First-principles data

* Ca2Cu3AlPb4 [P-4m2]: r2SCAN volume per atom 23.4 Å3/atom
* Hf1 S2 Se4 Ta2 [P3m1], +4.5% isotropic strain within the (0001) plane: r2SCAN+D3(BJ) volume per atom 24.6 Å3/atom
* Bi5 Hg2 Pb1 [Cm]: LDA volume per atom 28.3 Å3/atom
* Mn1 O6 Re1 Sn2 [Fm3̄m]: r2SCAN (remark: doubtful) volume per atom 12.7 Å3/atom